[DFT-PBEsol] zinc-blende ZnSe (space group F-43m, #216), copper substituting for zinc, sublattice concentration 1/16: substitutional energy = 1.48 eV
[PBE+D3(BJ)] WMo₃S₈ (space group P-6m2, #187), niobium substituting for tungsten, sublattice concentration 1/4: substitutional energy = -0.64 eV
[DFT-PBE] CoNiSi₄ (space group P4/mmm, #123), gallium substituting for cobalt, sublattice concentration 1/4: substitutional energy = 3.77 eV
[DFT-r2SCAN] antiperovskite Sr₃SnO (space group Pm-3m, #221), phosphorus substituting for tin, sublattice concentration 1/7: substitutional energy = 0.38 eV
[MACE-MPA-0+D3(BJ) (machine-learned potential)] Ga₄SeS₃ (space group P3m1, #156), iodine substituting for selenium, sublattice concentration 1/4: substitutional energy = 0.37 eV
[DFT-PBEsol] TaAs (space group I4₁md, #109), germanium substituting for arsenic, sublattice concentration 1/18: substitutional energy = 0.78 eV
[DFT-r2SCAN] Hf₂S₃Se (space group P3m1, #156), arsenic substituting for sulfur (site 3 of 3), sublattice concentration 1/12 (remark: doubtful: it includes the strain energy of another functional's geometry): substitutional energy = 2.84 eV
[rSCAN] TaNb₂C₃ (space group P-3m1, #164), tungsten substituting for niobium, sublattice concentration 1/8 (remark: doubtful: it includes the strain energy of another functional's geometry): substitutional energy = 1.67 eV
[DFT-PBEsol] zinc-blende CdTe (space group F-43m), P substituting for Te, 1 in 16 (remark: doubtful: it includes the strain energy of another functional's geometry): substitutional energy = 1.27 eV
[DFT-PBE] BaCaAl₈ (space group Cmmm, #65), cesium substituting for barium, sublattice concentration 1/4: substitutional energy = 1.98 eV
[optB88-vdW] Cd₂SeTe (space group R3m, #160), arsenic substituting for tellurium, sublattice concentration 1/7 (remark: doubtful): substitutional energy = 1.30 eV
[RPBE] Zr4Pd2O (space group Fd-3m), F substituting for O, 1 in 4 (remark: doubtful: it includes the strain energy of another functional's geometry): substitutional energy = 1.85 eV
[PET-OMat-S (machine-learned potential)] Sn₂Ge₅Si (space group I-4, #82), boron substituting for silicon, sublattice concentration 1/4: substitutional energy = 0.80 eV
[MACE-MPA-0 (machine-learned potential)] TiPtS₂Se₂ (space group P-3m1, #164), bismuth substituting for sulfur, sublattice concentration 1/8 (remark: doubtful: it includes the strain energy of another functional's geometry): substitutional energy = 1.43 eV
[DFT-PBE] GeSi₄ (space group Imma, #74), bismuth substituting for germanium, sublattice concentration 1/6: substitutional energy = 1.60 eV
[PBE+D3(BJ)] zinc-blende GaSb, silicon substituting for gallium, sublattice concentration 1/16 (remark: doubtful: it includes the strain energy of another functional's geometry): substitutional energy = 0.96 eV